Calculated properties

Compound & Space group & Case & Theory & Remark & Result \\
\hline
Ca2CuH3 & Immm & - & r²SCAN & - & ΔEf -0.37 eV atom⁻¹ \\
ZnSb2 & P42/mnm & - & HSE & - & calculated smallest direct band-gap energy Eg,dir 1.00 eV \\
InGaS3 & Cmc21 & - & r²SCAN+rVV10 & - & ΔEf -0.80 eV atom⁻¹ \\
Ca2TiGeO6 & P21/c & - & HSE & - & calculated band-gap energy 3.99 eV \\
Zr3Ga & I-4 & - & r²SCAN & - & square root of the Fermi-surface average of v_F² 1.36 10⁵ m/s \\
CaMgS2 & R-3m & spin-restricted & r²SCAN & - & density 2.63 g/cc; E_coh per atom 4.47 eV atom⁻¹ \\
NbVO5 & Cmcm & - & r²SCAN+rVV10 & or more & heaviest principal electron mass 50 m₀; effective hole mass mh* along the direction of largest mass 50 m₀ \\
mercury amide chloride & Pmma & - & HSE & - & calculated smallest direct band-gap energy Eg,dir 3.95 eV \\
AlWO4 & C2/m & - & an independent-particle absorption spectrum (r²SCAN+rVV10, shifted to HSE06's gap) & - & birefringence (λ = 589 nm) 0.519; 589 nm refractive index 2.43; calculated absorption onset relative to the band gap 0.09 eV \\
antifluorite Rb2O & Fm-3m & - & HSE & - & calculated band-gap energy 2.68 eV \\
Hg2GeSe2S2 & C2 & - & r²SCAN & - & electron effective mass 0.15 m₀ \\
GaAlBr2Cl2 & Fmm2 & - & r²SCAN+D4 & - & average volume per atom 30.5 Å3/atom \\
KCO2(NO3) & P1 & - & r²SCAN & - & average volume per atom 16.0 Å3/atom \\
LiBeBr3 & C2/m & - & r²SCAN+rVV10 & without LO-TO splitting & highest phonon wavenumber at q = 0 (without LO–TO splitting) 545 1/cm \\
Li2MoF4 & C2/m & - & r²SCAN+U & - & average volume per atom 14.5 Å3/atom \\
KTlMg2F6 & Fm-3m & - & a learned potential, at 300 K with vibrations, on a structure that the potential relaxed and DFT didn't & - & mean atomic volume at T = 300 K from a machine-learned force field with lattice vibrations 13.22 Å3/atom \\